DFT results

According to rev-vdW-DF2, RuH$_2$(PF$_3$) on the Ru/Si-terminated CsCl-type RuSi(110) surface has a shortest bond from adsorbate Ru to surface Si of 2.22 Å, a shortest bond from adsorbate Ru to surface Ru of 2.67 Å, a shortest bond from adsorbate H to surface Ru of 1.83 Å, a Ru-P bond length within the adsorbate of 2.19 Å, a F-P bond length within the adsorbate of 1.58 Å and a longest Ru-H bond length within the adsorbate of 1.78 Å.
At the rev-vdW-DF2 level, atomic Ru adsorbed on Ru(0001) precovered with 15.7 Si per nm² (1.02 nm² cell) (remark: the layer is metastable) shows a shortest bond from adsorbate Ru to surface Si of 2.25 Å.